Calculated properties

[r²SCAN] tetragonal Fe5Pt2Rh [I4/mmm]: density of states within about 0.2 eV of the Fermi level = 0.828 states/eV per atom, spin polarisation near the Fermi level = -59.67 %, largest spin moment on one atom = 3.036 μB